First-principles data

With rigid-ion Morse (force field), we obtain for ordered Sr<sub>0.75</sub>Ca<sub>0.25</sub>ZrO<sub>3</sub> (space group P-42m) (remark: doubtful: the cell and its end members may not have kept one structure) an energy of mixing ΔE<sub>mix</sub> (reference states: SrZrO<sub>3</sub> and CaZrO<sub>3</sub>, both in space group I4/mcm) of 4.225 meV/atom.
With HSE06, we obtain for ordered Sr<sub>0.25</sub>Ca<sub>0.75</sub>ZrO<sub>3</sub> (space group P-42m) (remark: doubtful: the cell and its end members may not have kept one structure) an energy of mixing ΔE<sub>mix</sub> (reference states: SrZrO<sub>3</sub> and CaZrO<sub>3</sub>, both in space group I4/mcm) of 2.203 meV/atom.